[ωB97M-V//ωB97X-D3(BJ)] the gas-phase dissociation InH2(NMe3) → InH2 + NMe3 (remark: not checked against measurements): bond strength (BDE, 0 K) = 0.77 eV
[r²SCAN ΔSCF] Ga-Zn-O in the amorphous phase (Ga:Zn at. ratio 1:5), Zn atom (with a share of the trapped electrons; neighbours O at 1.95 and 1.99 Å; nearest metal Zn at 2.39 Å; 1.36 Å from the defect) at an O vacancy (charge 0; the missing O was bonded to 4 Zn; nearest metals Zn at 1.4 Å, Zn at 1.9 Å, Zn at 1.9 Å, Ga at 3.3 Å and Zn at 3.5 Å) (remark: not checked against measurements; a learned potential made the glass): ΔEB(Zn 2p) with respect to the pristine-film Zn average = 0.68 eV
[ωB97M-V without VV10//ωB97X-D3(BJ)] gaseous AlBr3(PMe3), name: tribromo(trimethylphosphine)aluminium: magnitude of the dipole moment = 7.35 D
[rev-vdW-DF2//r²SCAN+rVV10] acetylacetone (enol) adsorbed on amorphous Al2O3 with 7.2 F per nm², coverage 0.90 per nm², intact (remark: not checked against measurements; one small patch, and a learned potential made the glass; the surface is metastable, as it has a lower form): adsorbate binding energy Eb (more negative = stronger binding) = -1.78 eV
[r²SCAN+rVV10] BuSH adsorbed on bare NiSi(010), in the setting Pnma, whose b is the shortest axis, coverage 0.89 per nm², reacted: split into C4H9S (on Si) and H (on Si), 1 S-H bond opened (remark: not checked against measurements; the thin slab distorts; the surface is metastable, as it has a lower form; other products may be lower): reactive adsorption energy relative to the gas-phase molecule (negative = exothermic) = -2.46 eV
[PBEsol] monoclinic hafnium oxide, Hf-vacancy-assisted migration of Hf-site Ti, path: the lowest for long-range travel along one line, charge -4 (remark: a rival form or path lies close; not checked against measurements): lowest eigenvalue of the saddle-point elastic dipole tensor relative to the orientation-averaged ground state (positive for lattice expansion) = -5.2 eV, middle eigenvalue of ΔP = P_saddle − ⟨P_ground state⟩, with ⟨ ⟩ the average over orientations (positive for lattice expansion) = 5.3 eV, ΔP_max, largest principal elastic dipole of the transition state after subtracting the orientation-averaged ground-state dipole (positive for dilatation of the crystal) = 9.5 eV
[DD-RSH-CAM] wurtzite beryllium oxide, Na in an interstitial position (remark: the carriers may be the host's own; a lower state may be missing; a further charge may be stable; this method missed its lab check): only thermodynamically stable charge state = 1 e
[RPBE on r²SCAN+rVV10 geometries] single Cs atom on freestanding pristine monolayer 1H-MoS₂ (remark: not checked against measurements): activation energy for penetration of the sheet from the site where it lands = 14.12 eV